Calculated properties

HSE06 gives tetragonal CuFeC₅N₆O in I4mm (under biaxial strain of -2.4% in the (001) plane) (remark: doubtful: two programs disagree under PBEsol) a shortest bond length from N to its first coordination sphere of 1.112 Å.
r2SCAN gives monoclinic Ba₂N₂H in C2/c a shortest bond length from N to its first coordination sphere of 1.279 Å and a maximum distance from N to its first-shell neighbors of 1.279 Å.
r2SCAN predicts that monoclinic Sr₂N₂Cl in C2/c has a shortest bond length from N to its first coordination sphere of 1.314 Å and a maximum distance from N to its first-shell neighbors of 1.314 Å.
r2SCAN gives monoclinic PNO in Cc a shortest bond length from N to its first coordination sphere of 1.552 Å and a maximum distance from N to its first-shell neighbors of 1.555 Å.
r2SCAN gives monoclinic ZnMg₂C₃N₆ in C2/m a shortest bond length from N to its first coordination sphere of 1.224 Å and a maximum distance from N to its first-shell neighbors of 1.224 Å.
HSE06 predicts that arsenopyrite-type iridium pernitride has a shortest bond length from N to its first coordination sphere of 1.415 Å and a maximum distance from N to its first-shell neighbors of 1.415 Å.
r2SCAN predicts that GaAl3N4 in C2/m has a shortest bond length from N to its first coordination sphere of 2.014 Å and a maximum distance from N to its first-shell neighbors of 2.078 Å.
r2SCAN gives CdN6 in C2 a shortest bond length from N to its first coordination sphere of 1.144 Å and a maximum distance from N to its first-shell neighbors of 1.200 Å.